DFT results

## a-InGaZnO$_{4}$ at a low density of 5.53 g/cm³, O atom (bonded to 2 In and 1 Zn; 2.78 Å from the defect) at interstitial H (charge -1; as H on metal; nearest metals In at 2.0 Å, In at 2.0 Å, Zn at 2.4 Å, Zn at 2.9 Å and In at 3.1 Å)
DFT-r2SCAN results
remark: such values missed their lab check; a learned potential made the glass; usually not the lowest form at this charge
C_Q (e²qQ/h) of ¹⁷O: 5.53 MHz
quadrupolar asymmetry: 0.37

## amorphous In-Ga-Zn oxide (In:Ga:Zn = 1:3:2), O atom (bonded to 1 In, 1 Ga and 2 Zn at 1.85 to 2.15 Å), defect-free, quenched sample 2
DFT-r2SCAN results
remark: such values missed their lab check; a learned potential made the glass
C_Q (e²qQ/h) of ¹⁷O: 1.81 MHz
quadrupolar asymmetry: 0.32

## a-In–Ga–Zn–O with cation ratio In:Ga:Zn = 2:1:1, O atom (neighbours Zn at 2.05 Å (which has 4 O), Ga at 2.08 Å (4 O), In at 2.16 Å (6 O), In at 2.19 Å (6 O); 3.81 Å from the defect) at interstitial H (charge -1; as H on metal; nearest metals Ga at 1.8 Å, In at 2.1 Å, Zn at 2.6 Å, Zn at 2.7 Å and In at 3.0 Å)
DFT-r2SCAN results
remark: such values missed their lab check; a learned potential made the glass; usually not the lowest form at this charge
C_Q (e²qQ/h) of ¹⁷O: 1.35 MHz
quadrupolar asymmetry: 0.14

## non-crystalline In-Ga oxide of metal composition In:Ga = 1:2, O atom (bonded to 3 Ga at 1.85 to 1.96 Å), quenched structure 2, no defects
DFT-r2SCAN results
remark: such values missed their lab check; a learned potential made the glass
C_Q (e²qQ/h) of ¹⁷O: 4.90 MHz
quadrupolar asymmetry: 0.60